{"compound": "free-standing Hf0.5Zr0.5O2 slab (parent phase: polar orthorhombic Pca21, orientation: (101), cation layers: 8)", "system": "polar axis c, Hf and Zr in alternate planes, with 2 H2O taken up on each face and 1 × (H⁺ taken off on the positive face and H⁺ added on the negative face) per 37 Å² cell", "method": "LDA on r2SCAN+rVV10 geometries", "remark": "not checked against measurements; the bare film is only metastable", "energy change from the bare film (per cell, taking up H2O, negative if favorable) [eV]": -8.851}